MnPd3In2 [P4/mmm] by r2SCAN meta-GGA -> states at the Fermi level 0.37 per eV per atom
AlZr5Sc2 [Amm2] by r2SCAN meta-GGA -> states at the Fermi level 1.00 per eV per atom
La6P3Se2S [C2/m] by r2SCAN+rVV10 -> states at the Fermi level 0.40 per eV per atom
InNiZr [Pmma] by r2SCAN meta-GGA -> states at the Fermi level 0.37 per eV per atom